First-principles data

When HoTm (P-6m2) is calculated with DFT-r2SCAN, the volume is 31.2 A^3/atom.
When LaBN2 (Cmc21) is calculated with r2SCAN+rVV10, the ρ is 5.54 g cm⁻³, the decomposition energy (negative if stable) is 63 meV per atom and the cohesive energy is 6.59 eV/atom.
We ran DFT-PBEsol on FePd (P4/mmm) and found that its mean spin polarisation of the phonon-limited current is 93 %, its maximum spin polarization of the phonon-limited current over all directions is 98 %, its magnitude of the average transport spin polarization (electron–phonon scattering only) is 93 % and its phonon-limited electrical resistivity at 300 K in the lowest-resistivity direction is 3.10 uOhm cm.
When Hg13Cd2As8Cl12 (P21/c) is calculated with DFT-HSE06, the computed minimum direct band gap is 2.52 eV.
We ran DFT-HSE06 on BaNiC2 (P41) and found that its computed energy gap is 1.61 eV.
When Ca3Bi2Te6 (P2/m) is calculated with r2SCAN+rVV10, the total magnetic moment per atom is 0.00 μB/atom.
When MgBe7Te8 (F-43m) is calculated with r2SCAN+rVV10, the enthalpy of formation is -0.48 eV/atom.
We ran strained cells' levels (r2SCAN, without spin-orbit coupling) on α-SnSe (Pnma) (temperature: 600, bands: hse06, carriers: electrons, doping: 19) and found that its electron DP constant is 1.8 eV.
When a (114)-oriented surface of TiPt7BeSi (I4mm) is calculated with DFT-r2SCAN, the surface energy per unit area is 1.92 J m⁻².
When Cs3Cu2NbTe4I2 (I-42m) is calculated with DFT-HSE06, the computed energy gap is 2.28 eV.
When the (10-12) surface of Ca6CBi2 (P-3m1) is calculated with DFT-r2SCAN, the surface energy per unit area is 0.58 J m⁻².
When Cs3K3Pd2PtC6 (Cm) is calculated with DFT-r2SCAN, the volume is 26.7 A^3/atom.
We ran DFT-r2SCAN on Ru8Ga4Sn9 (C2/c) and found that its bulk modulus B_0 is 149 GPa.
When a (100)-oriented surface of CdZnGe2AsP3 (P1) is calculated with DFT-r2SCAN, the surface energy per unit area is 0.81 J m⁻².
We ran DFT-r2SCAN on Ga (Cmmm) and found that its total magnetic moment per atom is 0.00 μB/atom.
We ran DFT-HSE06 on Mg(BF4)2 (P-3m1) and found that its computed minimum direct band gap is 10.82 eV.
We ran AMSET (on r2SCAN's bands) on MgIn2Te4 (I-4) (wavelength: 430, thickness: 400, diameter: 20, bias: 0.8, gap: G0W0, bands: semilocal) and found that its μ_e in the photodiode is 241.6 cm²/(V s) and its hole drift mobility in the photodiode is 38.1 cm²/(V s).
When InGaTe2 (Pm) is calculated with Boltzmann equation in r2SCAN+rVV10, the r2SCAN BTE coherent share of κ_lat at 300 K is 0.52 %, the max/min LTC anisotropy at 300 K (DFT-r2SCAN + BTE) is 6.92, the smallest principal value of the lattice thermal conductivity tensor at 300 K from the Boltzmann transport equation with r²SCAN is 1.39 W m-1 K-1, the average relative linewidth ⟨Γ/ω⟩ at 300 K from the r2SCAN phonon Boltzmann equation is 0.90 % and the directionally averaged lattice thermal conductivity κ_L at 300 K from the r2SCAN phonon BTE is 6.55 W m-1 K-1.
We ran r2SCAN+rVV10 on PbSn3O8 (C222) and found that its computed minimum direct band gap is 1.45 eV.
We ran DFT-PBEsol on TmGa2Te3 (Immm) and found that its f-electron excitation energy to the unoccupied bands in the Hubbard-I approximation is 5.6 eV.
We ran DFT-HSE06 on Os5PtB4 (P-6m2) and found that its computed energy gap is 0.00 eV.
When KTaS2 (P63/mmc) is calculated with DD-r2SCANH with spin-orbit coupling, the bandgap difference (lowest direct − fundamental, DD-r2SCANH) is 0.23 eV.
When HfZr2Pd (Cmcm) is calculated with linear response in r2SCAN, the e-ph coupling parameter λ from the r²SCAN meta-GGA is 0.78.
We ran Boltzmann equation in PET-MAD, on a structure that the potential relaxed and DFT didn't on KNa5Si3Te9 (P213) (temperature: 300) and found that its average phonon linewidth-to-frequency ratio at 300 K from the Boltzmann transport equation with a machine-learned interatomic potential is 8.13 %.